{"compound": "monoclinic Ca3V2Si4O14", "space_group": "C2/c", "method": "r2SCAN+U", "me* (DOS) [m₀]": 7.9, "effective density of states at the conduction band edge at 300 K [cm^-3]": 5.6e+20, "energy of the next same-spin conduction band above the lowest conduction band [eV]": 0.00, "energy of the opposite-spin conduction band minimum above the CBM [eV]": 0.16, "density-of-states mass md* for holes [m₀]": 19, "effective density of states in the valence band at 300 K [cm^-3]": 2.1e+21}
{"compound": "tetragonal calcium iron zinc phosphide CaFeZnP", "space_group": "P4/nmm", "method": "DFT-r2SCAN", "minimum Fe–P interatomic distance [Å]": 2.29, "minimum Zn–Zn interatomic distance [Å]": 2.63, "minimum Ca–P interatomic distance [Å]": 2.96}
{"compound": "orthorhombic rubidium magnesium indium chloride RbMgIn2Cl5", "space_group": "Immm", "method": "r2SCAN+rVV10 shifted to the HSE06 gap", "direct optical absorption onset E_onset at 1 μm⁻¹ [eV]": 3.97, "calculated absorption onset energy minus bandgap [eV]": 0.03, "direct optical absorption onset E_onset at 10 μm⁻¹ [eV]": 4.54, "direct optical absorption coefficient α at λ = 589 nm [per μm]": 0.00, "theoretical maximum power conversion efficiency of a 0.5 μm thick solar cell from direct absorption [%]": 0.0}
{"compound": "Zn2Br3Cl", "space_group": "Pmm2", "method": "r2SCAN+rVV10", "3d orbital population per Zn atom (occupied states)": 10, "band center ε_3d − E_VBM of occupied Zn states [eV]": -5.69, "4p orbital population per Br atom (occupied states)": 5.6, "band center ε_4p − E_VBM of occupied Br states [eV]": -1.75, "3p orbital population per Cl atom (occupied states)": 5.6, "band center ε_3p − E_VBM of occupied Cl states [eV]": -2.40}
{"compound": "BaCu(PO4)Cl", "space_group": "P212121", "method": "DFT-r2SCAN", "me* (DOS) [m₀]": 13, "effective density of states at the conduction band edge at 300 K [cm^-3]": 1.2e+21, "energy of the next same-spin conduction band above the lowest conduction band [eV]": 0.00, "effective mass (holes) [m₀]": 6.7, "density-of-states mass md* for holes [m₀]": 6.6, "effective density of states in the valence band at 300 K [cm^-3]": 4.3e+20}
{"compound": "hexagonal intermetallic DyPtSn", "space_group": "P-62m", "method": "DFT-r2SCAN", "DOS(EF) (with SOC) [per eV per atom]": 0.29}
{"compound": "rhombohedral aluminum hafnium nitride Al2Hf5N3", "space_group": "R-3m", "method": "DFT-r2SCAN", "C11 [GPa]": 358, "C12 [GPa]": 87.8, "C13 [GPa]": 108, "C33 [GPa]": 308, "C44 [GPa]": 142, "C14 [GPa]": -5.0}
{"compound": "Na3MnRh2S6", "space_group": "C2/m", "method": "DFT-r2SCAN", "mean Bader basin volume V_Bader of Na [Å3]": 9.0, "mean Bader basin volume V_Bader of Mn [Å3]": 10.3, "mean Bader basin volume V_Bader of Rh [Å3]": 14.2, "mean Bader basin volume V_Bader of S [Å3]": 24.8}
{"compound": "rhombohedral barium nickel osmium oxide Ba4NiOs2O12", "space_group": "R-3m", "system": "189Os Mössbauer effect", "method": "DFT-r2SCAN", "osmium isomer shift δIS (rel. to Ir-189 source) [mm/s]": -1.72}
{"compound": "monoclinic intermetallic Mg3Rh2Al7", "space_group": "C2/c", "method": "DFT-r2SCAN", "main component Vzz of the EFG tensor at Rh [×10²¹ V/m²]": -1.61, "quadrupole asymmetry parameter for rhodium": 0.65}
{"compound": "rhombohedral intermetallic V3Fe4", "space_group": "R-3", "method": "DFT-r2SCAN", "C15 [GPa]": 6.5}
{"compound": "orthorhombic cesium sodium tin phosphide Cs3Na2SnP3", "space_group": "Cmce", "method": "r2SCAN+rVV10", "C11 [GPa]": 49.1, "C12 [GPa]": 6.7, "C13 [GPa]": 15.0, "C22 [GPa]": 47.2, "C23 [GPa]": 15.5, "C33 [GPa]": 36.9}